Simulation summary

Crystal & Symmetry & Case & Functional & Remark & Net moment [μB per atom] & experimental value \\
\hline
NiPt5Co2 & I4/mmm, tetragonal & - & GGA-PBEsol & - & 0.79 & - \\
Co2Si & P-62m, hexagonal & - & DFT-LDA & - & 0.50 & - \\
FeCoNi2 & P4/mmm, tetragonal & - & r²SCAN & - & 1.50 & - \\
FeBe3 & P4/mmm, tetragonal & - & GGA-PBEsol & not the ground state & 0.00 & - \\
L12 PtNi3 & Pm-3m, cubic & (110)-plane biaxial strain: +1% & r²SCAN & - & 0.72 & unstrained PtNi3 (Cu3Au type (L1_2), ordered, Pm-3m): saturation moment per atom = 0.38 μB (annealed, ordered; extrapolated to 0 K) \\
BaIr2Co & R3m, rhombohedral & - & GGA-PBEsol & - & 0.48 & - \\
Na2MoBr6 & R-3, rhombohedral & - & r2SCAN+rVV10 & - & 0.22 & - \\
V2CrMoPt8 & Fmmm, orthorhombic & - & r2SCAN+rVV10 & not the ground state; doubtful & 0.07 & - \\